## MoOsBe in #46
r2SCAN meta-GGA results
shear modulus: 165 GPa
Young's modulus: 418 GPa

## Ti$_3$Pd in #123
r2SCAN meta-GGA results
shear modulus: 45 GPa
Young's modulus: 120 GPa

## Heusler Ni$_2$NbGa in #225
r2SCAN meta-GGA results
shear modulus: 49 GPa
Young's modulus: 137 GPa

## Zr$_{32}$C$_{31}$ in #221
r2SCAN meta-GGA results
shear modulus: 169 GPa
Young's modulus: 404 GPa